DFT results

Ca4IrZn (001) [C2/c], 5.5 Å thin film by DFT-PBEsol → mean nearest-neighbour distance 2.716 angstrom, slab thickness d between the centres of the outermost atoms 4.738 angstrom, shortest interatomic distance 2.493 angstrom
Ni2AgCuIn8 (110) [P422], 13.9 Å thin film by DFT (r2SCAN) → mean nearest-neighbour distance 2.703 angstrom, slab thickness d between the centres of the outermost atoms 13.76 angstrom, shortest interatomic distance 2.665 angstrom
Sc3Hf2NbN6 (010) [C2/m], 4.7 Å thin film by DFT (r2SCAN) → mean nearest-neighbour distance 2.164 angstrom, slab thickness d between the centres of the outermost atoms 3.022 angstrom, shortest interatomic distance 2.133 angstrom
HfGeO4 [I41/amd] by DFT-PBEsol (remark: doubtful) → mean nearest-neighbour distance 1.808 angstrom, a 6.648 angstrom, average bond length from Ge to its 4 closest atoms 1.749 angstrom
Rh2In5 (110) [C2/m], 11.1 Å thin film by DFT (r2SCAN) → mean nearest-neighbour distance 2.688 angstrom, slab thickness d between the centres of the outermost atoms 9.395 angstrom, shortest interatomic distance 2.555 angstrom
La3Pt2Cu4, (001)-oriented film, t_film ≈ 8 Å, surface ∥ parent {10-11}_hex, Ni replacing the outermost Cu by DFT-PBEsol → mean nearest-neighbour distance 2.606 angstrom, separation of the outermost nuclei along the surface normal 5.330 angstrom, nearest-neighbour distance from a substitution site to the rest of the slab 2.532 angstrom
Rh3Co7 (110) [Amm2], 5.8 Å thin film by DFT-PBEsol → mean nearest-neighbour distance 2.395 angstrom, slab thickness d between the centres of the outermost atoms 5.251 angstrom, shortest interatomic distance 2.260 angstrom
InSnBi (100) [I4mm], 5.4 Å thin film by DFT (r2SCAN) → mean nearest-neighbour distance 3.157 angstrom, slab thickness d between the centres of the outermost atoms 3.625 angstrom, shortest interatomic distance 3.024 angstrom
Sr3Au4Cu2 [C2/m], (110) surface, 8.3 Å film by DFT (r2SCAN) → mean nearest-neighbour distance 2.725 angstrom, slab thickness d between the centres of the outermost atoms 6.631 angstrom, shortest interatomic distance 2.517 angstrom
TiAu2 (101) [I4/mmm], 15.8 Å thin film by DFT (r2SCAN) → mean nearest-neighbour distance 2.750 angstrom, slab thickness d between the centres of the outermost atoms 14.89 angstrom, shortest interatomic distance 2.654 angstrom
Mg6MnGa2, (10-10)-oriented film, roughly 14 angstroms thick, using the ordered phase's crystallographic axes, outermost gallium atoms replaced by aluminum by DFT-PBEsol → mean nearest-neighbour distance 2.855 angstrom, separation of the outermost nuclei along the surface normal 12.01 angstrom, nearest-neighbour distance from a substitution site to the rest of the slab 2.860 angstrom
YAuBi2, (101)-oriented film, ~8 Å slab cut parallel to {112} of the tetragonal parent structure, with Sn occupying the outermost Bi sites by DFT-PBEsol → mean nearest-neighbour distance 2.975 angstrom, separation of the outermost nuclei along the surface normal 7.456 angstrom, nearest-neighbour distance from a substitution site to the rest of the slab 2.705 angstrom
Ti3In3Al2, (10-10) film, about 13 Å thick (on the ordered crystal's own axes), with Rh for the outermost Al by DFT-PBEsol → mean nearest-neighbour distance 2.664 angstrom, separation of the outermost nuclei along the surface normal 11.04 angstrom, nearest-neighbour distance from a substitution site to the rest of the slab 2.439 angstrom
AuBi2Te (11-20) [R-3m], 4.2 Å thin film by DFT (r2SCAN) → mean nearest-neighbour distance 2.794 angstrom, slab thickness d between the centres of the outermost atoms 3.446 angstrom, shortest interatomic distance 2.760 angstrom
Ti3C2O (010) [C2/m], 13.6 Å thin film by DFT (r2SCAN) → mean nearest-neighbour distance 2.079 angstrom, slab thickness d between the centres of the outermost atoms 12.21 angstrom, shortest interatomic distance 2.016 angstrom
ordered Hf0.25Ti0.75Si (110) [Pmc21], 8.3 Å thin film by DFT (r2SCAN) → mean nearest-neighbour distance 2.468 angstrom, slab thickness d between the centres of the outermost atoms 7.386 angstrom, shortest interatomic distance 2.360 angstrom
MgCdSSe (010) [Pm], 18.7 Å thin film by hybrid DFT (HSE06) → mean nearest-neighbour distance 2.486 angstrom, slab thickness d between the centres of the outermost atoms 17.08 angstrom, shortest interatomic distance 2.370 angstrom
Nb2O3 (0001) [R-3], 9.6 Å thin film by hybrid DFT (HSE06) → mean nearest-neighbour distance 1.965 angstrom, slab thickness d between the centres of the outermost atoms 9.270 angstrom, shortest interatomic distance 1.859 angstrom
Rh5Al (100) [Cmmm], 11.3 Å thin film by DFT (r2SCAN) → mean nearest-neighbour distance 2.622 angstrom, slab thickness d between the centres of the outermost atoms 9.426 angstrom, shortest interatomic distance 2.570 angstrom
Ba8Mg [I4/mmm], (100) surface, 14.2 Å film by DFT (r2SCAN) → mean nearest-neighbour distance 4.040 angstrom, slab thickness d between the centres of the outermost atoms 12.53 angstrom, shortest interatomic distance 3.904 angstrom
ScBiTe3 [R3m], sheet, 2 layers by HSE06+D3 → mean nearest-neighbour distance 2.954 angstrom, separation of the outermost nuclei along the surface normal 17.58 angstrom, average interlayer distance d 10.43 angstrom
Hf6In2S (111) [Fm-3m], 10.5 Å thin film by DFT (r2SCAN) → mean nearest-neighbour distance 2.617 angstrom, slab thickness d between the centres of the outermost atoms 8.056 angstrom, shortest interatomic distance 2.424 angstrom
Hf2Ge (101) [I4/mcm], 8.2 Å thin film by DFT (r2SCAN) → mean nearest-neighbour distance 2.748 angstrom, slab thickness d between the centres of the outermost atoms 6.649 angstrom, shortest interatomic distance 2.625 angstrom
LaYBC2 (100) [I4mm], 11.2 Å thin film by DFT (r2SCAN) → mean nearest-neighbour distance 1.851 angstrom, slab thickness d between the centres of the outermost atoms 9.585 angstrom, shortest interatomic distance 1.451 angstrom
InAl2P2As (010) [Cm], 4.0 Å thin film by hybrid DFT (HSE06) → mean nearest-neighbour distance 2.348 angstrom, slab thickness d between the centres of the outermost atoms 2.712 angstrom, shortest interatomic distance 2.286 angstrom
Zr2TiN [Immm], (100) surface, 4.9 Å film by DFT (r2SCAN) → mean nearest-neighbour distance 2.104 angstrom, slab thickness d between the centres of the outermost atoms 3.234 angstrom, shortest interatomic distance 2.041 angstrom
W2RuPt [I4/mmm], (100) surface, 3.9 Å film by DFT (r2SCAN) → mean nearest-neighbour distance 2.569 angstrom, slab thickness d between the centres of the outermost atoms 2.021 angstrom, shortest interatomic distance 2.543 angstrom
Nb2W8Mo (100) [C2/m], 15.6 Å thin film by DFT (r2SCAN) → mean nearest-neighbour distance 2.711 angstrom, slab thickness d between the centres of the outermost atoms 14.73 angstrom, shortest interatomic distance 2.683 angstrom
Ca2AgN (001) [Cmcm], 9.8 Å thin film by DFT (r2SCAN) → mean nearest-neighbour distance 2.489 angstrom, slab thickness d between the centres of the outermost atoms 7.391 angstrom, shortest interatomic distance 2.355 angstrom
RuZn3, (100)-oriented film, ~7 Å thick, outermost Zn replaced by Li by DFT-PBEsol → mean nearest-neighbour distance 2.524 angstrom, separation of the outermost nuclei along the surface normal 6.215 angstrom, nearest-neighbour distance from a substitution site to the rest of the slab 2.623 angstrom
La2Ag2SiSn (11-20) [P3m1], 7.0 Å thin film by DFT-PBEsol → mean nearest-neighbour distance 2.818 angstrom, slab thickness d between the centres of the outermost atoms 5.169 angstrom, shortest interatomic distance 2.566 angstrom
CoAg3Cu2 (11-20) [P3m1], 8.2 Å thin film by DFT (r2SCAN) → mean nearest-neighbour distance 2.524 angstrom, slab thickness d between the centres of the outermost atoms 7.242 angstrom, shortest interatomic distance 2.255 angstrom